Simulation summary

Ba3Nb0.5As1.5O8 (R-3m, rhombohedral), chemically disordered alloy; DFT-HSE06; calculated energy gap including spin-orbit interaction: 6.30 eV; calculated direct band gap: 6.51 eV; calculated band gap bowing parameter: -0.27 eV
ZnSi0.875Ge0.125P2 (I-42d, tetragonal), chemically disordered alloy; DFT-HSE06; calculated energy gap including spin-orbit interaction: 1.99 eV; calculated band gap bowing parameter: 0.04 eV
Ba3V1.5Nb0.5O8 (R-3m, rhombohedral), chemically disordered alloy; DFT-HSE06; calculated energy gap including spin-orbit interaction: 5.43 eV; calculated direct band gap: 5.65 eV; calculated band gap bowing parameter: 1.17 eV
Y0.35La0.65NbO4 (C2/c, monoclinic), chemically disordered alloy; DFT-HSE06; calculated energy gap including spin-orbit interaction: 5.31 eV; calculated direct band gap: 5.39 eV; calculated band gap bowing parameter: 0.07 eV